Computed values

free-standing (111) slab of polar orthorhombic (Pca21) HfO₂ with 10 cation layers, polar axis c, bare; r2SCAN+rVV10 (remark: the same calculation in HSE06 missed its lab check; the k-mesh can miss a band edge); ionisation energy (from the bulk band edge, polarization's positive face) 5.07 eV; ionisation energy (from the bulk band edge, polarization's negative face) 9.74 eV
freestanding (001)-oriented monoclinic ZrO₂ (P21/c) thin film with a thickness of 6 cation layers, 2×1 cell, bare, doped with 2 Sm for Zr and 1 O vacancy per 54 Å² cell, dopants in the middle layers; one-shot HSE06 on r2SCAN+rVV10 orbitals and geometries (remark: not checked against measurements; the doped film is only metastable; the k-mesh can miss a band edge; 4f levels left out); ionisation energy (face with the higher vacuum level) 8.89 eV; ionisation energy (face with the lower vacuum level) 8.31 eV; electron affinity (face with the higher vacuum level) 4.08 eV; electron affinity (face with the lower vacuum level) 3.50 eV; theoretical band gap (counting any surface states) 4.81 eV